Calculated properties

According to PBEsol, Sn-alloyed CaTiO₃ perovskite with 4 Sn on the Ti sublattice per 8 formula units (one quasi-random cell, stress-free, space group P1, pseudocubic axes a ≤ b ≤ c) (remark: the same calculation in r2SCAN+rVV10 missed its lab check; the cell is polar, so this may be a frozen ferroelectric's response) has a soft-mode frequency along a of 111 cm-1, a soft-mode frequency along b of 265 cm-1, a soft-mode frequency along c of 136 cm-1, a soft-mode share of the ionic permittivity along a of 0.46, a soft-mode share of the ionic permittivity along b of 0.09 and a soft-mode share of the ionic permittivity along c of 0.09.

According to PBEsol, Ruddlesden-Popper Sr3Ti2O7 with 4 Pb for Sr in 2 formula units (lowest arrangement found, stress-free, space group P-1, the ideal Ruddlesden-Popper cell's axes a ≤ b) (remark: the same calculation in r2SCAN+rVV10 missed its lab check; functionals give different space groups) has a soft-mode frequency along a of 125 cm-1, a soft-mode frequency along b of 103 cm-1, a soft-mode frequency along c of 52 cm-1, a soft-mode share of the ionic permittivity along a of 0.53, a soft-mode share of the ionic permittivity along b of 0.11 and a soft-mode share of the ionic permittivity along c of 0.40.

According to PBEsol, Cd-alloyed SrTiO₃ perovskite with 1 Cd on the Sr sublattice per 4 formula units (stress-free, space group P1, pseudocubic axes a ≤ b ≤ c) (remark: the same calculation in r2SCAN+rVV10 missed its lab check; functionals disagree on how polar it is; the cell is polar, so this may be a frozen ferroelectric's response; omits the quantum motion that keeps real SrTiO3 non-polar) has a soft-mode frequency along a of 27 cm-1, a soft-mode frequency along b of 95 cm-1, a soft-mode frequency along c of 81 cm-1, a soft-mode share of the ionic permittivity along a of 0.98, a soft-mode share of the ionic permittivity along b of 0.20 and a soft-mode share of the ionic permittivity along c of 0.20.

At the PBEsol level, perovskite SrTiO3 with 4 Ca for Sr in 8 formula units (one quasi-random cell, (001) film clamped to the lattice of SrMoO3, space group Pm, pseudocubic axes a ≤ b) (remark: the same calculation in r2SCAN+rVV10 missed its lab check; the perovskite cell's tilts and polarity may come from its cation order; for one orientation of the dopants; the cell is polar, so this may be a frozen ferroelectric's response; r2SCAN+rVV10 missed a lab check of how strain shifts anatase's soft mode; omits the quantum motion that keeps real SrTiO3 non-polar) shows a soft-mode frequency along a of 120 cm-1, a soft-mode frequency along b of 70 cm-1, a soft-mode frequency along c of 104 cm-1, a soft-mode share of the ionic permittivity along a of 0.10, a soft-mode share of the ionic permittivity along b of 0.38 and a soft-mode share of the ionic permittivity along c of 0.19.

At the LDA level, anatase TiO2 with 1 Ca for Ti and 1 O vacancy in 8 formula units (lowest arrangement found, stress-free, space group Cm, the ideal anatase cell's axes a ≤ b) (remark: the same calculation in r2SCAN+rVV10 missed its lab check; the anatase cell is probably only metastable; the cell is polar, so this may be a frozen ferroelectric's response) shows a soft-mode frequency along a of 148 cm-1, a soft-mode frequency along b of 140 cm-1, a soft-mode frequency along c of 365 cm-1, a soft-mode share of the ionic permittivity along a of 0.28, a soft-mode share of the ionic permittivity along b of 0.23 and a soft-mode share of the ionic permittivity along c of 0.31.

At the PBEsol level, a (001) superlattice of rock-salt SrO and BaO (3 and 1 cation planes in turn, stress-free, space group P4/mmm, pseudocubic axes a ≤ b) (remark: the same calculation in r2SCAN+rVV10 missed its lab check) shows a soft-mode frequency along a of 147 cm-1, a soft-mode frequency along b of 147 cm-1, a soft-mode frequency along c of 62 cm-1, a soft-mode share of the ionic permittivity along a of 0.84, a soft-mode share of the ionic permittivity along b of 0.84 and a soft-mode share of the ionic permittivity along c of 0.93.

According to LDA, anatase TiO2 with 1 Ga for Ti and 1 interstitial Li in 8 formula units (lowest arrangement found, stress-free, space group P222, the ideal anatase cell's axes a ≤ b) (remark: the same calculation in r2SCAN+rVV10 missed its lab check) has a soft-mode frequency along a of 121 cm-1, a soft-mode frequency along b of 121 cm-1, a soft-mode frequency along c of 73 cm-1, a soft-mode share of the ionic permittivity along a of 0.10, a soft-mode share of the ionic permittivity along b of 0.10 and a soft-mode share of the ionic permittivity along c of 0.21.

According to LDA, Be-alloyed rock-salt MgO containing 4 Be in place of Mg per 16 formula units (one quasi-random cell, (111) film clamped to the lattice of VN, space group P1, pseudocubic axes a ≤ b ≤ c) (remark: the same calculation in r2SCAN+rVV10 missed its lab check; for one orientation of the dopants; r2SCAN+rVV10 missed a lab check of how strain shifts anatase's soft mode) has a soft-mode frequency along a of 379 cm-1, a soft-mode frequency along b of 420 cm-1, a soft-mode frequency along c of 432 cm-1, a soft-mode share of the ionic permittivity along a of 0.07, a soft-mode share of the ionic permittivity along b of 0.12 and a soft-mode share of the ionic permittivity along c of 0.12.

At the LDA level, Hf-doped anatase TiO₂ (1 Hf replacing Ti per 8 f.u.) ((001) film at -2% biaxial strain, space group P-4, the ideal anatase cell's axes a ≤ b) (remark: the same calculation in r2SCAN+rVV10 missed its lab check; r2SCAN+rVV10 missed a lab check of how strain shifts anatase's soft mode) shows a soft-mode frequency along a of 255 cm-1, a soft-mode frequency along b of 255 cm-1, a soft-mode frequency along c of 302 cm-1, a soft-mode share of the ionic permittivity along a of 0.51, a soft-mode share of the ionic permittivity along b of 0.51 and a soft-mode share of the ionic permittivity along c of 0.34.

According to r2SCAN+rVV10, the anatase polymorph of TiO₂ ((001) film at +1% biaxial strain, space group I41/amd, the ideal anatase cell's axes a ≤ b) (remark: this method missed its lab check; r2SCAN+rVV10 missed a lab check of how strain shifts anatase's soft mode) has a soft-mode frequency along a of 214 cm-1, a soft-mode frequency along b of 214 cm-1, a soft-mode frequency along c of 348 cm-1, a soft-mode share of the ionic permittivity along a of 0.90, a soft-mode share of the ionic permittivity along b of 0.90 and a soft-mode share of the ionic permittivity along c of 1.

According to PBEsol, perovskite CaZrO3 ((001) film at -3% biaxial strain, space group P21/m, pseudocubic axes a ≤ b) (remark: the same calculation in r2SCAN+rVV10 missed its lab check; r2SCAN+rVV10 missed a lab check of how strain shifts anatase's soft mode) has a soft-mode frequency along a of 214 cm-1, a soft-mode frequency along b of 69 cm-1, a soft-mode frequency along c of 105 cm-1, a soft-mode share of the ionic permittivity along a of 0.35, a soft-mode share of the ionic permittivity along b of 0.55 and a soft-mode share of the ionic permittivity along c of 0.45.

According to PBEsol, a rutile TiO₂/SnO₂ (100) superlattice (2 and 1 cation planes in turn, stress-free, space group Pnn2, the ideal rutile cell's axes) (remark: the same calculation in r2SCAN+rVV10 missed its lab check; the rutile cell can't hold a distortion that may lower it; functionals disagree on how polar it is; the cell is polar, so this may be a frozen ferroelectric's response; undoped rutile TiO2 comes out much too soft) has a soft-mode frequency along a of 222 cm-1, a soft-mode frequency along b of 211 cm-1, a soft-mode frequency along c of 112 cm-1, a soft-mode share of the ionic permittivity along a of 0.53, a soft-mode share of the ionic permittivity along b of 0.45 and a soft-mode share of the ionic permittivity along c of 0.53.

According to r2SCAN+rVV10, anatase TiO₂:Y (2 Y replacing Ti, 1 O vacancy, 8-formula-unit cell) (lowest arrangement found, stress-free, space group P1, the ideal anatase cell's axes a ≤ b) (remark: this method missed its lab check; the anatase cell is probably only metastable; the anatase cell is partly reconstructed) has a soft-mode frequency along a of 427 cm-1, a soft-mode frequency along b of 128 cm-1, a soft-mode frequency along c of 254 cm-1, a soft-mode share of the ionic permittivity along a of 0.08, a soft-mode share of the ionic permittivity along b of 0.24 and a soft-mode share of the ionic permittivity along c of 0.09.

At the LDA level, the rutile phase of TiO₂ ((001) film strained 50% of the way to the lattice of IrO2, space group P42/mnm, the ideal rutile cell's axes a ≤ b) (remark: the same calculation in r2SCAN+rVV10 missed its lab check; r2SCAN+rVV10 missed a lab check of how strain shifts anatase's soft mode; undoped rutile TiO2 comes out much too soft) shows a soft-mode frequency along a of 146 cm-1, a soft-mode frequency along b of 146 cm-1, a soft-mode frequency along c of 144 cm-1, a soft-mode share of the ionic permittivity along a of 0.96, a soft-mode share of the ionic permittivity along b of 0.96 and a soft-mode share of the ionic permittivity along c of 1.

According to LDA, TiO₂ (anatase, 16 f.u.) with Ca on 1 of the Ti sites and F on 2 of the O sites (lowest arrangement found, stress-free, space group P-4m2, the ideal anatase cell's axes a ≤ b) (remark: the same calculation in r2SCAN+rVV10 missed its lab check) has a soft-mode frequency along a of 250 cm-1, a soft-mode frequency along b of 250 cm-1, a soft-mode frequency along c of 322 cm-1, a soft-mode share of the ionic permittivity along a of 0.24, a soft-mode share of the ionic permittivity along b of 0.24 and a soft-mode share of the ionic permittivity along c of 0.42.

According to LDA, anatase-type TiO₂ containing 2 oxygen vacancies and 2 Ti-site Zn for every 8 formula units (lowest arrangement found, stress-free, space group P21, the ideal anatase cell's axes a ≤ b) (remark: the same calculation in r2SCAN+rVV10 missed its lab check; the anatase cell is probably only metastable; the anatase cell is partly reconstructed) has a soft-mode frequency along a of 461 cm-1, a soft-mode frequency along b of 111 cm-1, a soft-mode frequency along c of 228 cm-1, a soft-mode share of the ionic permittivity along a of 0.13, a soft-mode share of the ionic permittivity along b of 0.26 and a soft-mode share of the ionic permittivity along c of 0.14.